Task: estimate the PBEsol on r2SCAN geometries result for a vacancy of Ru in amorphous Ru46W28N26 (mean over sites) (remark: not checked against measurements; a learned potential made the glass; only 2 sites gave a value; sites were chosen for an easy hop of the host's atom).
Answer: Em (adjacent Ru atom into the vacancy) 0.88 eV

Task: estimate the HSE06 on r2SCAN geometries result for a Zn atom (bonded to 5 O at 1.92 to 2.49 Å) in amorphous gallium zinc oxide with an atomic Ga:Zn ratio of 2:1 (defect-free, quenched sample 2) (remark: such values missed their lab check; a learned potential made the glass).
Answer: electric quadrupole interaction constant C_Q(⁶⁷Zn) 21.2 MHz

Task: estimate the r2SCAN on r2SCAN+rVV10 geometries result for a slab model of the antipolar orthorhombic Pbca HfO2 (010) surface (free-standing, 6 cation layers) (indexed on a 10.0 × 5.2 × 5.0 Å cell, at +1.5% biaxial strain, bare) (remark: not checked against measurements).
Answer: surface energy γ (mean of both faces, relative to the equally strained crystal) 1.8 J m⁻², formation energy from unstrained monoclinic (P21/c) bulk 535.0 meV per cation, energy of the bulk counterpart under the same strain above the strain-free bulk P21/c phase 57.3 meV per cation and absolute vacuum-level difference between the two surfaces 0.00 eV

Q: What does rev-vdW-DF2//r2SCAN+rVV10 give for the reaction Ru(EtCp)2 → C14H17Ru* + H* (by C-H scission, on the surface's metal atoms; Ru(EtCp)2 = bis(ethylcyclopentadienyl)ruthenium) at a full inhibitor layer of hexanethiol (bound by HexSH → C6H13S* + ½ H2; 5.6 per nm²), less one molecule per cell, on TiN (100), bare (1.78 nm² cell) (remark: not checked against measurements; from a constrained structure, not a true saddle)?
A: The transition-state level, with the zero of energy at the separated reactants is 2.95 eV, the activation energy Ea referenced to the adsorbed state is 3.51 eV and the inhibitor-induced shift in transition-state energy (inhibited minus uninhibited surface, each at its best site) is 2.46 eV.

Task: estimate the PBEsol result for the bcc W Σ33(554)[1-10] STGB (remark: not checked against measurements).
Answer: separation work 5.23 J m⁻²

Q: What does HSE06 ΔSCF on r2SCAN+rVV10 geometries give for a surface Al atom (bonded to 3 O, and to S of the adsorbate; level with the adsorbate-free surface's top heavy atom) beside reacted H2S (split into SH (on Al) and H (on O)) on bare amorphous Al2O3 (coverage 0.90 per nm²) (remark: its lab check passed, but had no case like this; one small patch, and a learned potential made the glass; its calibration, in a metal, may not carry over; other products may be lower)?
A: The binding energy Eb of the aluminum 2p3/2 level with respect to the vacuum level of the surface without adsorbates (calibrated to one measured line) is 79.54 eV.

Task: estimate the r2SCAN+rVV10 result for a free-standing (110) slab of polar orthorhombic (Pca21) Hf0.5Zr0.5O2 with 6 cation layers (polar axis c, Hf and Zr in alternate planes, bare) (remark: this method missed its lab check).
Answer: surface relaxation of the metal-layer spacing d_1,2 compared with the bulk crystal (first layer outermost, mean of both surfaces) -18.8 %, surface relaxation of the metal-layer spacing d_2,3 compared with the bulk crystal (first layer outermost, mean of both surfaces) 9.6 % and surface relaxation of the metal-layer spacing d_3,4 compared with the bulk crystal (first layer outermost, mean of both surfaces) -9.8 %

Q: What does ωB97M-V//ωB97X-D3(BJ) give for gaseous HfCpMe⁻ (doublet, anion of: (cyclopentadienyl)(methyl)hafnium)?
A: The quartet-state electronic energy with respect to the doublet state is 0.59 eV.

Task: estimate the r2SCAN+rVV10 result for a Cl atom (bonded to Mo, and to 2 Ru of the surface) of intact adsorbed MoCl5 on (0001) face of ruthenium with 25% of its hcp hollows filled by oxygen in a 2×2 superstructure (coverage 0.99 per nm²) (remark: at best metastable, as a reacted form is lower).
Answer: Cl–Mo bond length 2.63 Å, Cl–Ru bond length to the surface 2.44 Å and z − z(top heavy atom of the adsorbate-free surface) 0.9 Å

Task: estimate the rev-vdW-DF2 result for Al(CH3CH(CH2)CH3)2I adsorbed on the Al-terminated Al3Ta(110) surface (remark: this method missed its lab check; some starts fell apart, so it may be short-lived).
Answer: surface binding energy of the adsorbate, Eb (negative if bound) -1.70 eV and E_form using solid Al and CH4, HI and H2 gases as references 2.40 eV

Task: estimate the PBEsol result for indium at the Σ5 (210)[001] symmetric tilt grain boundary in bcc molybdenum (one solute atom per 0.89 nm²) (remark: only its sign in r2SCAN was checked against measurements).
Answer: Rice-Wang change in work of separation per solute atom, solute left in its as-cleaved position (negative if embrittling) -1.13 eV

Q: What does r2SCAN+rVV10 with PBEsol's Born charges and ε∞ give for Be/W co-substituted rutile TiO2 (1 Be and 1 W per 8 f.u., each replacing one Ti) (lowest arrangement found, stress-free, space group P1, the ideal rutile cell's axes a ≤ b, single domain at 0 K and fixed strain) (remark: this method missed its lab check; the rutile cell is partly reconstructed; the cell is polar, so this may be a frozen ferroelectric's response; undoped rutile TiO2 comes out much too soft)?
A: The smallest principal static dielectric constant εs,min is 42.4, the intermediate principal static dielectric constant is 55.2 and the maximum static dielectric eigenvalue ε_max is 67.3.